DFT results

Within PBE+rVV10L, the (11-20) surface of rhombohedral AuAg (space group R-3m) (4.4-Å-thick slab) is found to have an electron work function of 4.84 eV.
Within r²SCAN, the (10-10) surface of hexagonal ScOs2 (space group P6_3/mmc) (4.5-Å-thick slab) is found to have an electron work function of 3.85 eV.
A sheet of HfSnSe4 was studied in PBE, where its electron work function equals 5.78 eV.
Within PBE, the (0001) surface of trigonal Pt2Ga3 (space group P-3m1) (5.3-Å-thick slab) is found to have an electron work function of 4.58 eV.
Within PBE, the (110) surface of orthorhombic NiCu3 (space group Pmmm) (8.3-Å-thick slab) is found to have an electron work function of 4.89 eV.
In experiments on the (110) surface of Ni (Fm-3m), the work function is 5.04 eV (fcc, single crystal, (110) face, photoemission). The (110) surface of Ni (4.9-Å-thick slab) was studied in PBEsol, where its electron work function equals 4.57 eV.
Within AM05, the (0001) surface of hexagonal NaBi3 (space group P6_3/mmc) (8.4-Å-thick slab) is found to have an electron work function of 3.52 eV.
The (111) surface of cubic La3Mg (space group Pm-3m) (8.7-Å-thick slab) was studied in PBEsol, where its electron work function equals 3.10 eV.
Within PBEsol, the (010) surface of FeCoB2 (space group Pmc21) (11.7 Å film) is found to have an electron work function of 4.77 eV.
Within r²SCAN, the (001) surface of orthorhombic MnAs (space group Pnma) (11.9-Å-thick slab) (remark: doubtful) is found to have an electron work function of 4.86 eV.
The (100) surface of orthorhombic TaMo (space group Cmmm) (11.2-Å-thick slab) was studied in r²SCAN, where its electron work function equals 3.87 eV.
Within PBEsol, the (11-20) surface of trigonal In3AsSb2 (space group P-3m1) (6.2-Å-thick slab) is found to have an electron work function of 4.26 eV.